PET-OMat-S (machine-learned potential) predicts that SbB3N4 (Cm) has a volume of 10.1 Å³ per atom.
HSE06+D3 gives C6H6AlIO2 (P-1) (at 2 GPa) a calculated band gap of 3.81 eV.
PBEsol gives Hf6Ga2C (P4/mmm) a formation energy of -0.40 eV per atom.
r2SCAN gives tetragonal PtFe6Ni7 intermetallic (P4/mmm, no. 123) (at 6 GPa) a lattice constant a of 2.527 Å, a lattice constant c of 24.54 Å, a density of 9.974 g/cm³, a mean distance to the nearest neighbour of 2.485 Å, a shortest distance from Fe to its first shell of neighbours of 2.480 Å and a longest distance from Fe to its first shell of neighbours of 2.527 Å.
r2SCAN+SOC predicts that orthorhombic V5W3Pd4 intermetallic (Imm2, no. 44) (remark: doubtful: it includes the strain energy of another functional's geometry) has a formation energy of -0.12 eV per atom.
PBEsol predicts that SnC2N4 (Pn-3m) has a lowest optical phonon at the zone centre (negative if imaginary) of -144.4 cm⁻¹, a mean electronic relative permittivity of 2.292, a long-wavelength refractive index (mean over directions) of 1.514 and a birefringence (extraordinary less ordinary index) of 0.000.
PET-OMat-S (machine-learned potential) predicts that orthorhombic IrPtCuAl3 intermetallic (Cmmm, no. 65) (remark: without LO-TO splitting) has a highest zone-center phonon frequency of 364 cm⁻¹.
r2SCAN+rVV10 gives cubic HfNi4Au intermetallic (F-43m, no. 216) a volume of 12.7 Å³ per atom.
rVV10 gives C4H9N (P21/c) a mean electron effective mass of 1.28 electron masses.
rVV10 predicts that orthorhombic C3H20N4S10 (Fmm2, no. 42) (remark: doubtful) has a hole mass (harmonic mean over directions) of 4.343 m_e.
LDA gives triclinic C16H4F6P2Se2 (P-1, no. 2) a hole mass (harmonic mean over directions) of 2.637 m_e.
r2SCAN+D3(BJ) predicts that orthorhombic vanadium sulfide (VS3) (Cmcm, no. 63) (remark: not the ground state; doubtful: a missing or small moment may come from starting with too little spin, or none) has a density of 3.560 g/cm³, a lattice constant a of 4.833 Å, a lattice constant b of 17.64 Å, a lattice constant c of 3.220 Å and a mean distance from the V site to its 8 nearest neighbours of 2.449 Å.